First-principles data

Crystal & Symmetry & System & Functional & Remark & Result \\
\hline
A-type La2O3 & - & N replacing O (N_O), total spin moment of 1 μB in the +4 charge state and 2 μB in the +3 charge state, with a metastable structure in the +4 charge state & DD-r2SCAN & may be a broken-symmetry spin state; one charge is never the lowest (negative U); such values missed their lab check & relaxation energy (charge +4, from the geometry of charge +3) 1.02 eV; Huang Rhys factor (charge +4, from the geometry of charge +3) 37; effective phonon energy (charge +4, along the +4/+3 configuration coordinate) 22 meV; relaxation energy (charge +3, from the geometry of charge +4) 1.11 eV; Huang Rhys factor (charge +3, from the geometry of charge +4) 40; effective phonon energy (charge +3, along the +4/+3 configuration coordinate) 23 meV \\
3C-CSi & - & Mo replacing Si (Mo_Si), net magnetization 1 μB (q = +1), 2 μB (q = 0) & DD-r2SCAN & such values missed their lab check & relaxation energy (charge +1, from the geometry of charge 0) 0.33 eV; Huang Rhys factor (charge +1, from the geometry of charge 0) 3.9; effective phonon energy (charge +1, along the +1/0 configuration coordinate) 78 meV; relaxation energy (charge 0, from the geometry of charge +1) 0.33 eV; Huang Rhys factor (charge 0, from the geometry of charge +1) 3.9; effective phonon energy (charge 0, along the +1/0 configuration coordinate) 78 meV \\
HfO2 & Pca21 & In on Hf's site, net spin 0 μB at charge -1 and 1 μB at charge -2 & HISS & one charge is never the lowest (negative U); such values missed their lab check & relaxation energy (charge -1, from the geometry of charge -2) 1.44 eV; Huang Rhys factor (charge -1, from the geometry of charge -2) 29; effective phonon energy (charge -1, along the -1/-2 configuration coordinate) 45 meV; effective phonon energy (charge -2, along the -1/-2 configuration coordinate) 34 meV; emission width at 0 K (hole capture at charge -2) 0.63 eV \\
beta-Ga2O3 & C2/m & Li on Ga's site next to interstitial H, on the Ga site with 4 O neighbours at a mean 1.84 Å, net spin 1 μB at charge 0 and 0 μB at charge -1 & r2SCAN & from an extrapolated curve; such values missed their lab check & relaxation energy (charge 0, from the geometry of charge -1) 0.60 eV; Huang Rhys factor (charge 0, from the geometry of charge -1) 13 \\
alpha-quartz SiO2 & P3221 & Zr on Si's site next to Zr on Si's site, net spin 0 μB at charge 0 and 1 μB at charge -1, in a metastable form at charge 0 & DD-r2SCAN & the same atoms are lower as another defect; the pair isn't bound at some charges; such values missed their lab check & relaxation energy (charge 0, from the geometry of charge -1) 2.03 eV; Huang Rhys factor (charge 0, from the geometry of charge -1) 74; effective phonon energy (charge 0, along the 0/-1 configuration coordinate) 24 meV; relaxation energy (charge -1, from the geometry of charge 0) 2.02 eV; Huang Rhys factor (charge -1, from the geometry of charge 0) 57; effective phonon energy (charge -1, along the 0/-1 configuration coordinate) 31 meV \\
MgO & Fm-3m, #225 & Tc replacing Mg (Tc_Mg), net magnetization 3 μB (q = +2), 2 μB (q = +1) & DD-r2SCAN & such values missed their lab check & relaxation energy (charge +2, from the geometry of charge +1) 1.25 eV; Huang Rhys factor (charge +2, from the geometry of charge +1) 15; effective phonon energy (charge +2, along the +2/+1 configuration coordinate) 80 meV; relaxation energy (charge +1, from the geometry of charge +2) 1.26 eV; Huang Rhys factor (charge +1, from the geometry of charge +2) 16; effective phonon energy (charge +1, along the +2/+1 configuration coordinate) 78 meV \\
beta-Si3N4 & P63/m & C on Si's site next to Hf on Si's site, net spin 0 μB at charge -2 and 1 μB at charge -3 & r2SCAN & it has rearranged away from the named sites; such values missed their lab check & relaxation energy (charge -2, from the geometry of charge -3) 0.86 eV; Huang Rhys factor (charge -2, from the geometry of charge -3) 13; effective phonon energy (charge -2, along the -2/-3 configuration coordinate) 60 meV; relaxation energy (charge -3, from the geometry of charge -2) 0.80 eV; Huang Rhys factor (charge -3, from the geometry of charge -2) 12; effective phonon energy (charge -3, along the -2/-3 configuration coordinate) 58 meV \\
cubic AsGa & - & O-vacancy pair (O_As–Vac_As), net magnetization 0 μB (q = 0), 1 μB (q = -1) & HSE06 & one charge is never the lowest (negative U); the same atoms are lower as another defect; such values missed their lab check & relaxation energy (charge 0, from the geometry of charge -1) 0.37 eV; Huang Rhys factor (charge 0, from the geometry of charge -1) 29; effective phonon energy (charge 0, along the 0/-1 configuration coordinate) 12 meV; relaxation energy (charge -1, from the geometry of charge 0) 0.34 eV; Huang Rhys factor (charge -1, from the geometry of charge 0) 26; effective phonon energy (charge -1, along the 0/-1 configuration coordinate) 13 meV \\
alpha-Al2O3 & - & Be replacing Al (Be_Al), net magnetization 1 μB (q = 0), 0 μB (q = -1) & HSE06 & from an extrapolated curve; such values missed their lab check & relaxation energy (charge 0, from the geometry of charge -1) 1.22 eV; Huang Rhys factor (charge 0, from the geometry of charge -1) 18 \\
monoclinic O2Zr & - & Se replacing O (Se_O), 3-fold Zr-coordinated O site, mean distance 2.09 Å, total magnetic moment 0 μB for q = +4 and 1 μB for q = +3, metastable configuration for q = +4 & DD-r2SCAN & it has rearranged away from the named sites; one charge is never the lowest (negative U); such values missed their lab check & relaxation energy (charge +4, from the geometry of charge +3) 2.14 eV; Huang Rhys factor (charge +4, from the geometry of charge +3) 40; effective phonon energy (charge +4, along the +4/+3 configuration coordinate) 51 meV; relaxation energy (charge +3, from the geometry of charge +4) 1.64 eV; Huang Rhys factor (charge +3, from the geometry of charge +4) 70; effective phonon energy (charge +3, along the +4/+3 configuration coordinate) 21 meV \\
HfZrO4 & Pc & F on O's site next to interstitial H, on the O site with 1 Hf + 2 Zr neighbours at a mean 2.11 Å, net spin 0 μB at charge +2 and 1 μB at charge +1 & HISS & one charge is never the lowest (negative U); the pair isn't bound at some charges; from an extrapolated curve; such values missed their lab check & relaxation energy (charge +1, from the geometry of charge +2) 0.88 eV; Huang Rhys factor (charge +1, from the geometry of charge +2) 17 \\
diamond (C) & - & substitutional Cl impurity (Cl_C), net magnetization 3 μB (q = 0), 2 μB (q = -1) & HSE06 & the spin is unsure; such values missed their lab check & relaxation energy (charge 0, from the geometry of charge -1) 0.44 eV; Huang Rhys factor (charge 0, from the geometry of charge -1) 8.1; effective phonon energy (charge 0, along the 0/-1 configuration coordinate) 55 meV; relaxation energy (charge -1, from the geometry of charge 0) 0.46 eV; Huang Rhys factor (charge -1, from the geometry of charge 0) 7.5; effective phonon energy (charge -1, along the 0/-1 configuration coordinate) 61 meV \\
diamond cubic Si & Fd-3m & Al on Si's site next to B on Si's site, net spin 1 μB at charge -1 and 0 μB at charge -2 & HSE06 & the pair isn't bound at some charges; from an extrapolated curve; such values missed their lab check & relaxation energy (charge -1, from the geometry of charge -2) 0.12 eV; Huang Rhys factor (charge -1, from the geometry of charge -2) 3.7 \\
diamond-cubic Ge & - & Bi-S pair (Bi_Ge–S_Ge), net magnetization 0 μB (q = +1), 1 μB (q = 0) & HSE06 & it has rearranged away from the named sites; one charge is never the lowest (negative U); such values missed their lab check & relaxation energy (charge +1, from the geometry of charge 0) 0.33 eV; Huang Rhys factor (charge +1, from the geometry of charge 0) 23; effective phonon energy (charge +1, along the +1/0 configuration coordinate) 14 meV; effective phonon energy (charge 0, along the +1/0 configuration coordinate) 9 meV; emission width at 0 K (hole capture at charge 0) 0.16 eV \\
wurtzite AlN & P6_3mc, #186 & interstitial O atom (O_i), net magnetization 0 μB (q = 0), 1 μB (q = -1) & HSE06 & one charge is never the lowest (negative U); such values missed their lab check & relaxation energy (charge 0, from the geometry of charge -1) 2.76 eV \\
tetragonal O3SrTi & - & W replacing Ti (W_Ti), net magnetization 0 μB (q = +2), 1 μB (q = +1) & HSE06 & depends on the cell's size; may include a distortion of the host itself; from an extrapolated curve; such values missed their lab check & relaxation energy (charge +1, from the geometry of charge +2) 0.56 eV; Huang Rhys factor (charge +1, from the geometry of charge +2) 9.9 \\
GaInO4Zn & P2/m, #10 & Al-vacancy pair (Al_Ga–Vac_Zn), ordered cations, spin moment of 1 μB in the +1 charge state and 0 μB in the 0 charge state & HISS & one charge is never the lowest (negative U); such values missed their lab check & relaxation energy (charge +1, from the geometry of charge 0) 1.57 eV; Huang Rhys factor (charge +1, from the geometry of charge 0) 44; effective phonon energy (charge +1, along the +1/0 configuration coordinate) 32 meV; relaxation energy (charge 0, from the geometry of charge +1) 1.73 eV; Huang Rhys factor (charge 0, from the geometry of charge +1) 45; effective phonon energy (charge 0, along the +1/0 configuration coordinate) 36 meV \\